| compound | symmetry | system | functional | remark | result |
|---|---|---|---|---|---|
| N(Si)2 dangling-bond defect near the Si(001)/Si4O5N2 interface | - | 4.6 Å into the amorphous Si4O5N2 from interface 2, total charge 0, reaction: N-H + H′2 → N-H′ + HH′ | RPBE | one path at one site in one model; the reactants have a lower arrangement; not checked against measurements | ΔE_IS relative to a lone neutral passivated DB and H2 gas 0.37 eV |
| bare Cu(111) surface | - | reaction [C4H9S]* + MoO2Cl2 → Cl* + [C4H9S]MoO2Cl at a full inhibitor layer of butanethiol (bound by BuSH → C4H9S* + ½ H2; 6.1 per nm²), cell footprint 1.48 nm² | r2SCAN+rVV10 | not checked against measurements; a lower path may exist; from a constrained structure, not a true saddle | energy of the transition state with respect to the separated reactants 1.34 eV; activation energy from the adsorbed state 1.89 eV |
| the gas-phase dissociative ionization e⁻ + BiF4 → BiF3⁺ + F + 2 e⁻ | - | - | r2SCAN-D4//ωB97X-D3(BJ) | not checked against measurements | thermochemical threshold at 0 K 13.43 eV |
| amorphous oxide of In and Ga in the atomic ratio 1:5 | - | O atom (bonded to 2 In and 1 Ga at 1.81 to 2.08 Å), non-defective cell, melt-quench realization 1 | r2SCAN with semicore states | such values missed their lab check; a learned potential made the glass | C_Q (e²qQ/h) of ¹⁷O 4.91 MHz |
| antipolar orthorhombic (Pbca) Hf0.5Zr0.5O2 with Gd on 12.5% of the cation sites and compensating vacancies on 3.12% of the O sites | - | stress-free, one quasi-random Hf14Zr14Gd4O62 cell | DFT (LDA) | not checked against measurements | ΔE relative to the polar Pca2_1 phase -0.7 meV per formula unit |
| SiO2 on (001) silicon (model 2) | - | Si atom (bonded to 1 H at 1.48 Å, 2 O at 1.61 to 1.64 Å and 1 Si at 2.36 Å; bonded to the added H; 0.6 Å into the Si from the interface) at a regular Si-Si bond with added 2 H (charge 0; 1.3 Å into the Si from the interface) in a stack | DFT-HSE06 | one small model of the interface; atoms move off their sites; the named bond stays whole, and another breaks | ground-state intrinsic atomic orbital (IAO) charge on the silicon atom 1.12 e |
| beta-Si3N4 | P63/m | interstitial Au, in its lowest form at each charge | DFT-HSE06 | the supercell may bias an open shell's anisotropy; not checked against measurements | CTL (+1/0) referenced to the valence band edge, cell volume changed hydrostatically by -1.5% 3.309 eV; CTL (+1/0) referenced to the valence band edge, cell volume changed hydrostatically by +1.5% 3.284 eV; thermodynamic transition level ε(+1/0) relative to the valence band maximum under -2% biaxial strain in the (001) plane 3.309 eV; thermodynamic transition level ε(+1/0) relative to the valence band maximum under +2% biaxial strain in the (001) plane 3.263 eV; (+1/0) charge transition level above the VBM at -1% strain under uniaxial stress along [100] 3.293 eV; (+1/0) charge transition level above the VBM at +1% strain under uniaxial stress along [100] 3.287 eV |
| CoSi2 | Fm-3m | isolated 1.88 nm thick (110) slab, 10-atomic-layer film with current flowing along [001] at 300 K | DFT-r2SCAN | not checked against measurements | ballistic conductance normalised to width 12.2 G₀/nm; Sharvin conductance per unit area 0.503 ×10¹⁵ S/m²; Sharvin conductance per unit area relative to the bulk value 0.634; (σ/τ)/(σ/τ)_bulk at equal constant τ 0.385 |
| perovskite CaTiO3 with 1 Ti replaced by Hf in a supercell of 8 formula units | - | stress-free, space group P1, pseudocubic axes a ≤ b ≤ c, single domain at 0 K and fixed strain | DFT-PBEsol | the same calculation in r2SCAN+rVV10 missed its lab check; functionals disagree on how polar it is; the cell is polar, so this may be a frozen ferroelectric's response; r2SCAN+rVV10 overestimates undoped CaTiO3's permittivity | mean zero-frequency dielectric permittivity ε(0) 137; static κ along the a axis 156; static permittivity in the b direction 132; total (ionic + electronic) dielectric constant in the c direction 122 |
| Cu–Se pair (neutral atoms, isolated) | - | most stable electronic state found, plus sign indicates excess positive charge on the Se side | scalar-relativistic r2SCAN | - | dipole moment at a separation of 0.6 Å 0.09 D; dipole moment at a separation of 0.7 Å 0.53 D; dipole moment at a separation of 0.8 Å 0.86 D; dipole moment at a separation of 0.9 Å 0.23 D; dipole moment at a separation of 1 Å -0.36 D; dipole moment at a separation of 1.1 Å -1.00 D |
| gaseous MoOI2⁻ | - | doublet, anion of: diiodooxomolybdenum | r2SCAN-D4//ωB97X-D3(BJ) | - | ΔE_elec (quartet − doublet) 0.01 eV |
| the gas-phase dissociative ionization e⁻ + HfF3 → HfF2 + F⁺ + 2 e⁻ | - | - | CCSD(T)//ωB97X-D3(BJ) | not checked against measurements; the spin-orbit correction may lower a closed shell slightly too much | thermochemical threshold at 0 K 23.87 eV |
| dehydrated amorphous SiO2 surface exposing strained silicon atoms and bearing 1.4 free OH groups per square nanometer | - | Al atom (bonded to 3 Cl, and to O of the surface) of intact adsorbed AlCl3, θ = 0.69 nm⁻² | r2SCAN ΔSCF on r2SCAN+rVV10 geometries | its lab check passed, but had no case like this; one small patch, and a learned potential made the glass; the surface is metastable, as it has a lower form; its calibration, in a metal, may not carry over; at best metastable, as a reacted form is lower | Al 2p3/2 binding energy (referenced to the vacuum level of the adsorbate-free surface, calibrated to one measured line) 80.85 eV |
| amorphous 2:2:1 indium-gallium-zinc oxide | - | Ga atom (neighbours O at 1.88, 1.89, 1.95, 2.01 and 2.08 Å; nearest metal Zn at 2.80 Å), non-defective cell, melt-quench realization 6 | DFT-r2SCAN | not checked against measurements; a learned potential made the glass | initial-state gallium 1s core-electron binding energy minus its mean value in the film without defects -0.08 eV |
| MnP-type RhSb | - | r2SCAN cell and atomic positions, with c > a > b | DFT-r2SCAN | - | ⟨v_F⟩ 5.37 ×10⁵ m/s |
| α-Al2O3 | R-3c | F on O's site, charge -1, F relaxed off the site, like an interstitial beside a vacancy, no free-carrier scattering, 1e20 defects/cm³ | PBEsol (partly with r2SCAN force constants) + T-matrix and Boltzmann transport | the same calculation in r2SCAN missed its lab check on dopants that give free carriers; the defect's scattering is probably a little low | average phonon-defect scattering rate at 2 THz due to force-constant changes only 12 ns⁻¹; average phonon-defect scattering rate at 3 THz due to force-constant changes only 300 ns⁻¹; average phonon-defect scattering rate at 4 THz due to force-constant changes only 190 ns⁻¹; average phonon-defect scattering rate at 6 THz due to force-constant changes only 160 ns⁻¹; average phonon-defect scattering rate at 8 THz due to force-constant changes only 140 ns⁻¹; average phonon-defect scattering rate at 12 THz due to force-constant changes only 170 ns⁻¹ |
| amorphous MoO3 with an OH density of 4.1 nm⁻², as a model of native Mo oxide | - | MoOF4 adsorbed, in-plane cell area 1.46 nm², pressure of the gas 10 Pa | transition-state theory on ωB97M-V//r2SCAN+rVV10 | not checked against measurements; one patch of a glass that a learned potential made | log10(θ) at adsorption-desorption equilibrium for the intact molecule, 250 °C, reactions ignored -4.9 |
| ordered Hf0.5Zr0.5O2 | P21 | P interstitial defect (P_i), ordered alloy, chemical potentials referenced to the elemental phases | DFT-HSE06 | a lower state may be missing; an unsure finite-size correction; not checked against measurements | defect formation energy of the +5 charge state for E_F at the valence band edge -10.07 eV |
| dissociation of an isolated ZnF(OH) molecule into Zn(OH) and F⁻ upon capture of a free electron | - | - | B2GP-PLYP-D3(BJ)//ωB97X-D3(BJ) | not checked against measurements | thermochemical threshold at 0 K 1.87 eV |
| gaseous AlCl(SH)⁻ | - | singlet, anion of: chloro(sulfanyl)aluminium | ωB97X-D3(BJ) | - | harmonic vibrational wavenumber (mode 1 of 6, in increasing order) 139 1/cm; harmonic vibrational wavenumber (mode 2 of 6, in increasing order) 312 1/cm; harmonic vibrational wavenumber (mode 3 of 6, in increasing order) 358 1/cm; harmonic vibrational wavenumber (mode 4 of 6, in increasing order) 376 1/cm; harmonic vibrational wavenumber (mode 5 of 6, in increasing order) 620 1/cm; harmonic vibrational wavenumber (mode 6 of 6, in increasing order) 2740 1/cm |
| polar o-HfO2 with 12.5% of the cations replaced by Gd and 3.12% of the O sites left vacant as compensation | - | coherently strained (001) film, 0% biaxial, disorder represented by one Hf28Gd4O62 quasirandom cell, single ferroelectric domain, 1-axis long, 3-axis parallel to the fluorite-referenced polarization | DFT-r2SCAN | not checked against measurements | e33 -0.85 C/m²; e31 -0.87 C/m²; e32 -1.11 C/m²; e15 0.00 C/m²; e24 0.60 C/m² |
| HfO2 | Pca21 | Si migration by the interstitial mechanism, path: the lowest for long-range travel along one line, charge +4 | DFT-r2SCAN | a rival form or path lies close; not checked against measurements | diffusion barrier at -1.5% volume change under isotropic (hydrostatic) strain 1.790 eV; diffusion barrier at +1.5% volume change under isotropic (hydrostatic) strain 1.912 eV; migration barrier E_m (ε_biaxial = -2%, (001) plane) 1.553 eV; migration barrier E_m (ε_biaxial = +2%, (001) plane) 2.218 eV; E_m under [100] uniaxial stress at -1% strain 1.764 eV; E_m under [100] uniaxial stress at +1% strain 1.954 eV |
| amorphous InGaZnO4 | - | Zn atom (bonded to 4 O; 2.78 Å from the defect) at interstitial H (charge -1; as a hydroxyl; nearest metals In at 2.6 Å, Zn at 2.6 Å, Ga at 2.7 Å, In at 2.7 Å and In at 2.7 Å) | LAK on r2SCAN geometries | such values missed their lab check; a learned potential made the glass; metals trap two of the electrons, and in HSE06 such forms are almost never as stable as charge +1 | nuclear quadrupole coupling constant C_Q of ⁶⁷Zn 21.9 MHz |
| aqueous reaction of the OH⁻ ion with Ti(OH)3-NHTi(OH)3 (a model cluster for the oxidised surface of titanium nitride) that breaks the Ti–N bond | - | with 3 extra water molecules treated explicitly, 1 mol L⁻¹ etchant, via hydrolysis | PBE0-D3(BJ)/SMD//B3LYP-D4 | this method missed its lab check; the metal has fewer neighbors than in many solids, so may react far more easily than its film; the metal may hold too few waters; ωB97M-V's barriers on metals are below measured ones; forms with a further bridge, which can be much lower, were left out | maximum Gibbs energy rise from the reactants or any minimum to a later transition state at 25 °C 9.2 kJ/mol; log₁₀(k_TST/s⁻¹) per bond (25 °C, [etchant] = 1 M) 11.2 |
| a stack of MoSe2, WSe2 and MoSe2 (bottom to top) in AbA BcB AbA stacking | - | sites lettered from the bottom, anions in capitals, strained to a common lattice | DFT (LDA) | not checked against measurements | a 3.247 Å; potential step (top vacuum minus bottom vacuum) 0.0 mV; out-of-plane 2D polarization (positive upward) 0.000 pC/m |
| Ca3Ni4Ga4 | I-43m | r2SCAN-optimized geometry | LAK + Boltzmann transport with a constant mean free path | the same calculation in r2SCAN missed its lab check | initial slope dρ_H/dB of the ordinary Hall resistivity at 295 K (negative if electron-like) -3.28 ×10⁻¹⁰ m³/C |
| fluorinated rutile SnO2(110) (4.7 terminal F/nm², 4.7 bridging F/nm²) after replacement of 2.3 O/nm² with 2 F each | - | reaction O(surface) + 2 HF(g) → 2 F(surface) + H2O(g), simulation cell with a 1.29 nm² cross-section parallel to the surface | HSE06//r2SCAN+rVV10 | not checked against measurements; a rebuilt layer, which a real surface needn't reach; sensitive to the slab's thickness | mean differential reaction energy over the range from zero to this coverage -0.15 eV; ΔE_r averaged over the coverage interval starting at 1.6 nm⁻² and ending at this coverage -0.75 eV |
| Ni8Bi8SI | P4 | r2SCAN-optimized geometry | DFT-PBEsol | - | ρ₀λ product along a (constant mean free path approximation) 67.2 ×10⁻¹⁶ Ω m²; c-axis ρ₀λ figure of merit in the constant-mean-free-path approximation 13.0 ×10⁻¹⁶ Ω m²; resistivity scaling figure of merit ρλ (constant-λ approximation, from orientation-averaged σ) 28.1 ×10⁻¹⁶ Ω m² |
| zinc blende Si0.5Ge0.5 | - | Ge vacancy (V_Ge), an ordered alloy, charge -3, spin 1/2, about C2v symmetry, nucleus: Si with 3 Ge at 2.44 to 2.46 Å, 3.1 Å from the atom with the most spin, mean of 2 alike | DFT-HSE06 | a lower, rearranged state exists; the state is in doubt | Voronoi spin population of the atom 0.013 electrons; site-projected net spin of s character (PAW sphere) -0.003 electrons; local p-channel spin population (PAW-sphere projection) -0.004 electrons; N_d↑ − N_d↓ in the atom's PAW sphere 0.003 electrons |
| gas-phase dissociation GaCl(OH2)⁻ (in loosely held pieces) → Ga(OH2)⁻ (as loosely held pieces) + Cl | - | - | ωB97M-V//ωB97X-D3(BJ) | not checked against measurements | ΔE of dissociation at 0 K 4.79 eV |
| Ti(NMe2)4 adsorbed on a free monolayer of MoS2 | - | intact molecule, surface coverage 0.72 nm^-2 | r2SCAN+rVV10 | - | E_def,surf 0.00 eV; adsorbate contribution to the deformation energy 0.04 eV; interaction energy (E_int) of the distorted fragments, adsorbate and surface -0.72 eV; non-local van der Waals contribution to the adsorption energy -0.57 eV |
| Ni2Al3 | P-3m1 | Ti at the Ni position (Ti_Ni) | RPBE | not checked against measurements | ΔE_f relative to the most stable Ti site (Ni-rich limit set by E_f = 0 for a native defect) 2.15 eV; ΔE_f relative to the most stable Ti site (Al-rich limit set by E_f = 0 for a native defect) 1.25 eV; formation energy relative to the most stable Ti site, at the midpoint of the chemical potential range 1.70 eV |